{"formula": "wurtzite Ga0.67Sc0.33N(0001) film sandwiched between V-terminated VN(111) electrodes under short-circuit conditions", "case": "8 cation planes thick, ordered alloy with zigzag chains of the rarer cation, rock-salt VN strained to fit the film, single domain, at the interface that the polarization points away from", "xc": "r2SCAN+rVV10", "remark": "not checked against measurements; an interface reacted", "density of atomic contacts across the interface between film-side N and electrode-side V [per nm²]": 31.7, "min. contact length (film N to electrode V) [Å]": 1.97, "⟨d⟩ of N(film)–V(electrode) contacts [Å]": 2.06, "density of atomic contacts across the interface between film-side Ga and electrode-side V [per nm²]": 14.1, "min. contact length (film Ga to electrode V) [Å]": 2.49, "⟨d⟩ of Ga(film)–V(electrode) contacts [Å]": 2.75}